According to harmonic transition-state theory on optB88-vdW//rev-vdW-DF2, the reaction Ir(cod)(Cp)* → Ir(cod)* + (Cp)* on Ir(100) (cod: 1,5-cyclooctadiene) (remark: the same calculation in rev-vdW-DF2 missed its lab check on barriers; DFT didn't follow the whole path) has a log10 of the forward rate constant in s⁻¹ (200 °C) of 10.1, a log10 of the forward rate constant in s⁻¹ (300 °C) of 10.5, a log10 of the forward rate constant in s⁻¹ (400 °C) of 10.7, a log10 of the backward rate constant in s⁻¹ (300 °C, per site at unit coverages) of -23.9 and a log10 of the reaction probability per collision from the gas (300 °C) of 0.0.